When SrPd$_3$B in Imma, no. 74 is calculated with DFT (r2SCAN), the atomic volume is 18.3 A^3/atom.
When V$_2$Pd$_3$ in I4/mmm, no. 139 (uniaxially strained by -3% along [110]) is calculated with DFT (PBEsol), the atomic volume is 13.7 A^3/atom.
We ran WC on titania in I4$_1$/a, no. 88 (in the NbO$_2$ lattice) and found that its hole effective mass (harmonic mean over directions) is 1.957 mₑ. In the lab, unstrained TiO2 (anatase, I41/amd) shows a hole mass of 0.8 m_e (298 K).
We ran MACE-MPA-0 (machine-learned potential) on γ-TiCu in P4/nmm (+0.75% shear strain between [001] and [100]) and found that its total energy per atom referenced to zero strain is 0.214 meV per atom and its shearing stress (τ) is 0.636 GPa.
When Cd7BeS6Se2 in P3m1 (-2% biaxial strain in the (11-20) plane) is calculated with DFT (r2SCAN), the atomic volume is 24.5 A^3/atom.
When SnTiCl6 in Fm-3m is calculated with hybrid DFT (HSE06), the theoretical E$_g$ is 2.53 eV.
We ran DFT (r2SCAN) on FrKLaAgCl$_6$ in F$\bar{4}$3m, no. 216 and found that its formation energy per atom is -2.10 eV per atom.
We ran DFT (r2SCAN) on Sr$_2$ZrHfO$_6$ in Fm$\bar{3}$m, no. 225 (remark: doubtful) and found that its hole effective mass (harmonic mean over directions) is 1.300 mₑ.
When D022 vanadium trialuminide is calculated with DFT (LDA), the atomic volume is 14.0 A^3/atom.
When VSn$_3$S$_8$ in P3m1, no. 156 is calculated with rev-vdW-DF2, the formation energy per atom is -0.58 eV per atom.
We ran MACE-MPA-0 (machine-learned potential) on TaCo$_4$ in I4/m, no. 87 (remark: doubtful: it relaxed to a cell whose proportions differ from the given one's by over 8%) and found that its atomic volume is 12.0 A^3/atom.
We ran r²SCAN+D3(BJ) on C$_6$H$_2$Cl$_2$O$_4$ in P2$_1$/c, no. 14 (biaxially strained by +2% in the (001) plane, cell otherwise fixed) and found that its average electron effective mass is 3.60 mₑ.
When Zr$_2$PdMn$_3$Al$_2$ in P3m1, no. 156 is calculated with MACE-MPA-0 (machine-learned potential), the bulk modulus is 80 GPa.
When RbFeO$_6$I in P312, no. 149 (at 5 GPa) is calculated with M08-SO, the net spin moment is 0.22 μ_B/atom.
When ordered Cd$_{0.4}$Mg$_{0.6}$Te in I$\bar{4}$m2, no. 119 is calculated with PET-OMat-S (machine-learned potential), the atomic volume is 35.2 A^3/atom.
We ran hybrid DFT (HSE06) on Cu$_2$HgTiS$_4$ in I$\bar{4}$2m, no. 121 (+2.25% strain along [100], no Poisson relaxation) and found that its theoretical E$_g$ is 1.26 eV.
When Ag2AuSb4 in C2/m (+1% biaxial strain in the (001) plane) is calculated with optB88-vdW, the density of states N(E) averaged over approximately E$_F$ ± 0.2 eV is 0.500 states/eV per atom.
When molysite (iron(III) chloride) is calculated with HISS (remark: not the ground state), the net spin moment is 1.25 μ_B/atom.
When Cs$_2$RhI$_5$ in P4/mmm, no. 123 is calculated with SevenNet-0 (machine-learned potential), the atomic volume is 48.9 A^3/atom.
When KRbSe$_2$O$_8$F$_2$ in P1, no. 1 (-2% equibiaxial strain in (010)) is calculated with DFT (PBEsol), the atomic volume is 16.6 A^3/atom.
We ran r²SCAN+rVV10 on a 2D sheet of GeSc$_2$Se$_4$ (remark: doubtful) and found that its electron affinity is 4.99 eV.
When C$_7$H$_7$BrN$_2$S in P$\bar{1}$, no. 2 is calculated with optPBE-vdW, the theoretical direct gap E$_g$,dir is 3.123 eV.
We ran DFT (r2SCAN) on Y$_4$Co$_3$Zn in Pmm2, no. 25 (+1% equibiaxial strain in (010)) (remark: doubtful: it relaxed to a cell whose proportions differ from the given one's by over 8%) and found that its atomic volume is 21.9 A^3/atom.
We ran r²SCAN+rVV10 on C$_5$FeS$_5$ in C2/c, no. 15 (remark: without LO-TO splitting) and found that its ω$_{max}$(Γ) is 1428 cm-1.